Task: estimate the r²SCAN result for Mg6 S2 Se1 Te3 (space group P3m1, no. 156).
Answer: heat of formation -1.27 eV atom⁻¹

Q: What does r²SCAN give for GaAl2B2As5 (space group R3m)?
A: The hole effective mass m_h* harmonically averaged over directions is 0.225 mₑ and the median ħω of optical transitions is 4.881 eV.

Task: estimate the SOGGA result for Co3 Fe2 Mn5 (space group P4/mmm, no. 123).
Answer: magnetic moment 1.79 μ_B/atom

Task: estimate the r²SCAN result for UPtSn (space group P-62m) (+1% uniaxial strain along [1-100]).
Answer: magnetic moment 1.01 μ_B/atom